{"formula": "CaAl2Ge2O8(10-10) surface", "sg": "P-3", "case": "terminated by a half-occupied layer of CaO2 over AlGeO", "xc": "r²SCAN", "outer atoms move out from slab middle (Ca) [Å]": -0.29}
{"formula": "Cs4Mg3H10", "sg": "Cmce", "case": "H vacancy defect (VH), site 8f at 0 0.26 0.35, in equilibrium with the phases into which the crystal would decompose", "xc": "r²SCAN with HSE06 band edges", "formation energy with Fermi level in mid gap [eV]": 0.00}
{"formula": "Ti5C4N", "sg": "Immm", "xc": "r²SCAN", "nearest neighbours (Ti–C) [Å]": 2.13, "nearest neighbours (Ti–N) [Å]": 2.15}
{"formula": "Rb8Fe2O7(100) surface", "sg": "P2_1/c", "case": "terminated by O over Rb", "xc": "r²SCAN+U", "filled surface states above valence top [eV]": 0.35, "empty surface states below conduction bottom [eV]": 1.12, "tensile surface stress averaged over directions [N/m]": 0.0}
{"formula": "V2S3", "sg": "P21/m", "expt.": "V2S3 (phase not stated): density = 4.7 g/cm³ (288 to 298 K)", "xc": "r²SCAN", "energy above hull [meV/atom]": 18, "cohesive energy [eV/atom]": 4.86, "density [g/cm³]": 3.81}
{"formula": "Na11Li5Ba14N6", "sg": "F-43m", "case": "(111) surface, ending in Na over 3 Na", "xc": "r²SCAN", "work function [eV]": 2.54}
{"formula": "rutile titanium dioxide", "case": "Ti-vacancy-assisted migration of Ti-site Al, net charge -5", "xc": "RPA+ on HSE06's orbitals", "remark": "The guest and the vacancy have formal charges of one sign, so they may repel, and be kept together only by the definition; this method missed its lab check", "migration barrier (in all three dimensions) [eV]": 1.81}
{"formula": "Ba2Pd(PO4)2(11-1) surface", "sg": "C2/m", "case": "terminated by O over P, O, O, O and Ba", "xc": "r²SCAN", "outer atoms move out from slab middle (O) [Å]": -0.11}